DFT results

| Formula | Symmetry | Case | Method | Remark | Isotropic hyperfine parameter a for ¹⁷O [MHz] | Axial component of the ¹⁷O hyperfine tensor, (A∥ − A_iso)/2 [MHz] | CQ(¹⁷O) [MHz] | η_EFG | Voronoi spin population of the atom [electrons] | s-orbital spin population in the atom's PAW sphere [electrons] |
|---|---|---|---|---|---|---|---|---|---|---|
| monoclinic HfO2 | P21/c | Ca on Hf's site next to a vacancy of O, charge +1, spin 1/2, on the O site with 3 Hf at a mean 2.08 Å, about C1 symmetry, nucleus: O with 4 Hf at 2.14 to 2.24 Å, 2.71 Å from the atom with the most spin | HSE06 hybrid DFT | this charge is never the stable one | -4.39 | -3.96 | -0.82 | 0.73 | 0.020 | 0.001 |